Calculated properties

When cubic InIr₇ (Fm3̄m, No. 225) is calculated with SCAN (remark: doubtful), the mean density of states in a window of roughly ±0.2 eV centred on EF is 0.731 states/eV per atom.